With r2SCAN, we obtain for Ta2NbRe4 in C2/m a density of states N(E) averaged over approximately EF ± 0.2 eV of 0.564 states/eV per atom, a GH of 147.4 GPa, an E_VRH of 380.0 GPa, a νH of 0.289, a polycrystalline longitudinal sound velocity of 5.280 km/s and a transverse elastic wave velocity in the polycrystal of 2.878 km/s.

With PBEsol, we obtain for Ca1 In1 La1 Te3 in Cmcm, No. 63 a mean atomic volume of 36 Å3/atom.

Calculations on Co7 Cu1 in Fm-3m, No. 225 with LDA yield a mean atomic volume of 10 Å3/atom.

With PBEsol, we obtain for Cu1 Ge1 Sr2 in R3m, No. 160 (remark: doubtful) a density of states N(E) averaged over approximately EF ± 0.2 eV of 0.820 states/eV per atom and an average Fermi velocity of 2.575 10⁵ m/s.

With r2SCAN, we obtain for ordered Ba0.25Sr0.75O2 in Pmm2, No. 25 (under +1.12% shear between [001] and [100]) an average nearest-neighbour interatomic distance of 1.845 angstrom, a minimum first-shell distance around O of 1.498 angstrom and a longest center-to-vertex distance in the O coordination polyhedron of 1.515 angstrom.

Calculations on ordered In0.75Al0.25Sb in P2/m, No. 10 with PET-MAD-S 1.6 (machine-learned potential) (remark: doubtful) yield an energy measured from that of the C2/m ordering with an unlike-pair fraction of 42% of 2.117 meV per atom.

With PBEsol, we obtain for HfIrSb in P4/nmm a mean atomic volume of 22 Å3/atom.

Calculations on Ge1 Pb3 S1 Se2 Te1 in C2/m, No. 12 (constrained to the Pb3SnTeSSe2 lattice) with PBEsol (remark: doubtful: the gap is so narrow that the bands may be inverted) yield a conduction-band effective mass of 0.14 m₀.

With HSE06+D3, we obtain for fcc argon (under 2 GPa pressure) a mean atomic volume of 31 Å3/atom.

With r2SCAN+D3(BJ), we obtain for GeCl3F3Si in C2/m a ΔEf of -1.9 eV per atom.

With PBEsol, we obtain for Li2 Se1 Ta2 Te3 in P3m1, No. 156 (under 1 GPa pressure) a reciprocal of the direction-averaged inverse hole effective mass of 0.808 m₀.

Calculations on Fe1 In5 Ru4 in P4/mmm, No. 123 (under 2.5 GPa pressure) with r2SCAN yield a net magnetic moment μ of 0.3 μB per atom.